Formula & Symmetry & Case & Theory & Remark & Result \\
\hline
gaseous TaH & - & name: tantalum monohydride & ωB97M-V//ωB97X-D3(BJ) & - & Ta(5d) character of the attached electron's orbital at the anion's equilibrium geometry 99 %; √⟨r²⟩ of the excess-electron orbital at the anion's equilibrium structure 1.4 Å \\
aqueous-phase deprotonation step [Ti(C$_{2}$O$_{4}$)(OH)$_{2}$(H$_{2}$O)$_{2}$] → [Ti(C$_{2}$O$_{4}$)(OH)$_{3}$(H$_{2}$O)]⁻ + H⁺ & - & ligand, in any protonation state: oxalate & r2SCAN-D4/SMD//B3LYP-D4 with no outer waters and a literature proton hydration energy & the same calculation in ωB97M-V/SMD missed its lab check; the method's mean absolute error on like measurements is 4.0 log units & ionisation constant pKa at 25 °C 0.5 \\
SiO$_{2}$ (nitrided) on SiC (4H polytype, polar planes) & - & Si atom (bonded to 2 O at 1.65 to 1.67 Å, 1 N at 1.77 Å and 1 Si at 2.32 Å; 1.5 Å from the defect's centre; 2.4 Å into the amorphous SiO2 from the interface at the Si face (0001) of 4H-SiC) at an O vacancy (charge 0; 3.0 Å into the amorphous SiO2 from the interface at the Si face (0001) of 4H-SiC) in a stack & HSE06 ΔSCF & atoms' shifts narrowly missed their lab check; one small model of the interface; the frozen core made Si's shifts 12% too large in test molecules & Si 2p core-level shift (CLS) referenced to the same atom in the defect-free cell -0.97 eV \\
amorphous Si$_{44}$N$_{62}$H$_{26}$ (a model of SiN:H at 20 at.% H concentration) & - & one H2O molecule, at one supercell's bottleneck, with a closest H–H contact of 1.40 Å and its centre 0.62 Å from the nearest atom of the empty host & r2SCAN+rVV10 & not checked against measurements; the glass is a bond-switching model; for the intact gas, which may also react with the glass & E$_{a}$ for permeation (highest transition state on the easiest route through the glass vs. the free gas) 1.63 eV; diffusion activation energy E$_{D}$ (maximum along the most favourable pathway through the glass, measured from the most stable site) 2.32 eV; zero-point energy correction to the permeation barrier 0.09 eV \\
the gas-phase dissociative ionization e⁻ + FeCpH → FeCp + H⁺ + 2 e⁻ & - & - & CCSD(T)//ωB97X-D3(BJ) & not checked against measurements; a ground state's spin is unsure & thermochemical reaction threshold ΔE(0 K) 16.73 eV \\
Si & - & defect pair of a substitutional Ge dopant and the H interstitial (Ge$_{Si}$–H$_{i}$), charge -1, atom: Si with 1 H at 1.64 Å, 3 Si at 2.34 Å and 1 Ge at 2.58 Å, 1.6 Å from the defect & r2SCAN ΔSCF & such values missed their lab check; one k-point can split like atoms by about 0.3 eV; the frozen core may make Si's shifts 10 to 20% too large; it gave Si-H's shift the wrong sign & Si 2p core-electron binding energy shift (ΔCEBE) relative to the pristine lattice -0.46 eV \\
adsorbed rhodium cluster of 5 atoms on clean RuO$_{2}$(110) & - & most stable 3D or vertical isomer & GGA-PBEsol & the slab's magnetism may be an artefact & shortest Rh-Rh distance in the cluster 2.38 Å; minimum distance to surface O atoms 1.97 Å; net atomic charge summed over the cluster, Bader method 1.30 e; Hirshfeld-partitioned net spin moment on the supported cluster 0.4 Bohr magnetons; adhesion energy relative to the free cluster frozen in its supported geometry (positive = bound) 8.96 eV \\
Pt(111) without adsorbates & - & one impact of a neutral 4 eV Xe atom, incidence angle 45° from the surface normal, impact parameters 1.63 and 1.95 Å to two top-layer Pt atoms, slab at 0 K, depth measured from the topmost host atom, positive inward & r2SCAN molecular dynamics & one trajectory, not a mean & potential energy change at 501.9 fs 0.69 eV \\
clean (110) facet of W & - & reaction [C2H3O2]* + MoOCl4 → Cl* + [C2H3O2]MoOCl3* at a full inhibitor layer of acetic acid (bound by AcOH → C2H3O2* + ½ H2; 7.4 per nm²), surface cell area 1.48 nm² & r2SCAN+rVV10 & not checked against measurements; from a constrained structure, not a true saddle; its electronic state is in doubt; the adsorbed precursor is ionized, so this holds only at about one per cell & activation barrier from the adsorbed state 4.17 eV \\
RP Sr$_{2}$TiO$_{4}$ & - & (001) film biaxially strained by 0%, I4/mmm structure, indexed on the parent RP cell with a ≤ b, single domain, clamped at constant strain, 0 K & GGA-PBEsol & the same calculation in r2SCAN+rVV10 missed its lab check & ΔD/(ε$_{0}$ ΔE) normal to the film between E = ±1 MV/cm 19.8; out-of-plane induced polarization at 1 MV/cm 1.67 μC cm⁻²; electrostatic energy density stored at 1 MV/cm along the film normal 0.83 J/cm³ \\
Mo & Im-3m & Al on Mo's site at the 1/2⟨111⟩ 71° mixed dislocation, Burgers vector 1/2⟨111⟩, line along ⟨111⟩, glide plane (110), one defect per 8.1 Å of line & r2SCAN on PBEsol geometries & this method missed its lab check in other metals & binding energy to the dislocation (positive = attractive) 0.46 eV \\
AlN (wurtzite), Mg content 6.25% and W content 2.08% of cation sites & - & no applied stress, one SQS realization with cell contents Al$_{44}$Mg$_{3}$WN$_{48}$ & r2SCAN+rVV10 & - & κ$_{⊥}$ (static, perpendicular to c, fixed strain) 8.11; ε$_{∥}$(0) for E ∥ c at fixed strain 9.90 \\
InGaZnO$_{4}$ with an amorphous structure & - & O atom (bonded to 1 In, 1 Ga and 1 Zn; to 1 In, 2 Ga and 1 Zn without the defect; 2.70 Å from the defect) at interstitial H (charge -1; as H on metal; nearest metals Ga at 1.6 Å, Zn at 1.7 Å, In at 2.9 Å, Zn at 3.0 Å and Zn at 3.5 Å) & HSE06 on r2SCAN geometries & such values missed their lab check; a learned potential made the glass; usually not the lowest form at this charge; includes a lasting rearrangement of the glass & ¹⁷O C_Q 4.18 MHz \\
AlN (wurtzite), Zn content 8.33% and Hf content 8.33% of cation sites & - & (0001) layer biaxially strained by +1%, one Al$_{40}$Zn$_{4}$Hf$_{4}$N$_{48}$ quasirandom cell, no configurational averaging & r²SCAN & not checked against measurements & κ$_{⊥}$ (static, perpendicular to c, fixed strain) 8.75; ε$_{∥}$(0) for E ∥ c at fixed strain 11.69 \\
4-layer MoS$_{2}$ with AbA BcB AbA BcB stacking & - & registry given bottom first, anions in caps & rev-vdW-DF2 with spin-orbit coupling & not checked against measurements & CBM weight on layer 1 from the bottom 15 %; CBM weight on layer 2 from the bottom 29 %; CBM weight on layer 3 from the bottom 42 %; CBM weight on layer 4 from the bottom 14 % \\
a single Ru adatom on Ta(110) with Ga in a quarter of its top layer & - & - & transition-state theory on r2SCAN+rVV10 & not checked against measurements; the added element's arrangement is assumed; the prefactor is assumed, and may be tenfold off & surface exchange rate per path for the adatom at 25 °C 0.00067 s⁻¹; surface exchange rate per path for the adatom at 100 °C 0.97 s⁻¹; surface exchange rate per path for the adatom at 250 °C 3900 s⁻¹; surface exchange rate per path for the adatom at 400 °C 390000 s⁻¹ \\
gaseous Zr(NMe2)2 & - & name: bis(dimethylamido)zirconium & binary-encounter-Bethe (BEB) theory on Hartree-Fock orbitals with an ωB97M-V threshold & not checked against measurements; its ionization threshold is unsure; Hartree-Fock's electronic state may differ from DFT's; a ground state's spin is unsure; spin-contaminated & electron-impact total ionization cross section (TICS) at 50 eV 20.2 Å²; electron-impact total ionization cross section (TICS) at 70 eV 21.1 Å²; electron-impact total ionization cross section (TICS) at 100 eV 20.3 Å²; electron-impact total ionization cross section (TICS) at 200 eV 16.0 Å²; electron-impact total ionization cross section (TICS) at 500 eV 9.31 Å²; electron-impact total ionization cross section (TICS) at 1000 eV 5.63 Å² \\
rutile-structured TiO$_{2}$ with 2 aluminum substituted for titanium and 1 missing oxygen atom per 16 formula units & - & (110) film with 50% of its lattice mismatch to IrO$_{2}$ taken up as strain, most stable arrangement identified, monoclinic Cm, axes as in ideal rutile, taking a ≤ b & PBEsol on r2SCAN+rVV10 geometries & not checked against measurements; the rutile cell can't hold a distortion that may lower it; for one orientation of the dopants & mean Born dynamical charge of aluminum in the a direction 3.97 e; mean Born effective charge Z*$_{bb}$ of Al 3.97 e; Born effective charge along c averaged over all Al ions 3.50 e; mean Born dynamical charge of titanium in the a direction 5.56 e; mean Born effective charge Z*$_{bb}$ of Ti 5.56 e; Born effective charge along c averaged over all Ti ions 6.65 e \\
the reaction HCl* → Cl* + H* on Ir(111) precovered with 6.8 Cl per nm² & - & 1.03 nm² cell & rev-vdW-DF2 & this method missed its lab check on clean surfaces' barriers; any barrier to entering the layer is left out & E$_{TS}$ − E(gas-phase reactant) -0.24 eV \\
clean (111) facet of Cu & - & reaction Hf(OtBu)4 → Hf(OtBu)3* + OtBu* (Hf(OtBu)4 = tetrakis(tert-butoxo)hafnium) at a full inhibitor layer of butanethiol (bound by BuSH → C4H9S* + ½ H2; 6.1 per nm²), less one molecule per cell,, 1.48 nm² slab cell, gas phase at 10 Pa & transition-state theory on rev-vdW-DF2//r2SCAN+rVV10 & not checked against measurements; a surface atom is drawn up, over an unknown barrier; from a constrained structure, not a true saddle; the final products' energy is unknown; with estimated vibrations & base-10 logarithm of the per-site net rate in s⁻¹ at 150 °C, assuming no competing reactions -50.4; base-10 logarithm of the per-site net rate in s⁻¹ at 250 °C, assuming no competing reactions -41.6; base-10 logarithm of the per-site net rate in s⁻¹ at 350 °C, assuming no competing reactions -35.6 \\
amorphous SiO2 with 4.1 OH per nm² & - & reaction [C4H9O3P]H* + MoF6 → [C4H9O3P]MoF5* + HF at a full inhibitor layer of butylphosphonic acid (bound by BuPO3H2 + OH* → PC4H10O3* + H2O; 3.4 per nm²), 1.45 nm² cell & optB88-vdW//r2SCAN+rVV10 & not checked against measurements; from a constrained structure, not a true saddle; one patch of a glass that a learned potential made; the products lie above the transition state; the slab has a lower form; the top may be a constrained point on the way into the layer & apparent barrier (transition state vs. separated reactants) 0.01 eV \\
an isolated pair of neutral H and Fe atoms & - & lowest electronic state found, relative to the separate atoms & scalar-relativistic MP2 & not checked against measurements & interaction energy at a separation of 0.25 Å 393.5 eV; interaction energy at a separation of 0.3 Å 258.5 eV; interaction energy at a separation of 0.35 Å 174.1 eV; interaction energy at a separation of 0.4 Å 120.0 eV; interaction energy at a separation of 0.45 Å 84.61 eV; interaction energy at a separation of 0.5 Å 60.85 eV \\
In$_{2}$O$_{3}$ with an amorphous structure & - & O atom (bonded to 4 In; 3.32 Å from the defect) at interstitial H (charge +1; as a hydroxyl; nearest metals In at 2.6 Å, In at 2.7 Å, In at 2.8 Å, In at 2.9 Å and In at 3.1 Å) & r²SCAN & not checked against measurements; a learned potential made the glass; without the cell's charged background, about 0.2 eV higher per unit of positive charge; with the core hole its sign may differ & initial-state O 1s core-level shift (CLS) from the mean O binding energy in the defect-free film 0.36 eV; ΔE$_{B}$(O 1s, initial state) with respect to the same site in the defect-free cell 0.17 eV \\
gas-phase reaction GeCl2 → GeCl + Cl & - & - & ωB97M(2)//PBE0-D3(BJ) & - & bond-breaking enthalpy at 298 K 395.9 kJ/mol \\